Calculated properties

Sr₅Ta₃SbO₁₅ [#156] was studied in r2SCAN0 (remark: doubtful: it includes the strain energy of another functional's geometry), where its mixing enthalpy with respect to P3̄m1 Sr₅Ta₄O₁₅ and P3̄m1 Sr₅Sb₄O₁₅ equals 0.080 meV per atom.